the reaction Mo(N(CH3)2)2* + H* → Mo(N(CH3)2)* + HN(CH3)2* on Mo(111) was studied in optB88-vdW//rev-vdW-DF2 (remark: the same calculation in rev-vdW-DF2 missed its lab check; a lower minimum lies just before the saddle), where its activation barrier with respect to the separately adsorbed reactants equals 1.50 eV. the reaction cyclo[C(CH(CH2)2)CHCC(CH3)(O)CHCH]* + O* → cyclo[C(CH(CH2)2)CCHC(CH3)(O)CCH]* + OH* on Ru(10-15) was studied in optB88-vdW//rev-vdW-DF2 (remark: the same calculation in rev-vdW-DF2 missed its lab check), where its activation barrier with respect to the separately adsorbed reactants equals 1.49 eV.